Computed values

* Nb(110) with a terrace F density of 3.3 per nm², etch step *NbF2 + *F → NbF3(g) (the Nb is an adatom, and takes F from the terrace), periodic surface cell, 1.23 nm² in area: r2SCAN+rVV10 Nb-F distance at the transition state (a bond that the reaction forms) 2.17 Å, Nb-F distance at the transition state (a bond that the reaction breaks, shortest of 3) 2.19 Å, Nb-F distance at the transition state (a bond that the reaction breaks, longest of 3) 3.40 Å, lower bound on the transition state's imaginary frequency 82 cm-1